Computed values

Ti$_{2}$NbCu$_{6}$Al$_{3}$ (P4/mmm), (001) plane strained biaxially by -1% by GGA-PBEsol → density of states N(E) averaged over approximately E$_{F}$ ± 0.4 eV 0.620 states/eV per atom, spin polarization near the Fermi level 0.24 %, maximum local spin moment 0.401 μB, ΔE vs. the undeformed cell 1.340 meV per atom, mean biaxial stress (tension positive) -1.553 GPa